Calculated properties

Compound; Symmetry; System; Theory; Remark; Result; experiment
TiP-type zirconium monoarsenide; -; at 2.5 GPa; HSE06; -; density of states within about 0.2 eV of the Fermi energy 0.237 states/eV per atom; -
Pt2CuAl; I4/mmm, tetragonal; -; PBEsol; -; resistivity ρ at 300 K 4.2 micro-ohm cm; -
RuO2; P42/mnm; -1.5% biaxial strain in the (001) plane; r2SCAN; without LO-TO splitting; maximum zone-center phonon frequency (no LO-TO splitting) 750 cm^-1; unstrained RuO2 (rutile, P42/mnm): highest zone-centre phonon = 716 cm⁻¹ (single crystal, B2g, highest of Raman-active modes only, Raman scattering)
RbKAgP; P2_1/m, monoclinic; -; LDA; -; cell volume per atom 27.3 A^3/atom; -
CSi5; Imm2, orthorhombic; -; PET-OMAD-S (machine-learned potential); -; cell volume per atom 16.2 A^3/atom; -
BeAg2GeTe3Se; P1, triclinic; -; r2SCAN; without LO-TO splitting; maximum zone-center phonon frequency (no LO-TO splitting) 458 cm^-1; -
NiCuSb2; P-3m1, trigonal; -; HISS; -; frequency of the lowest Γ-point optical mode (negative values denote imaginary frequencies) 109.1 cm^-1; -
RbNaHgF6; P312; -; r2SCAN; doubtful: two programs disagree under PBEsol; lattice constant c 5.913 Å; -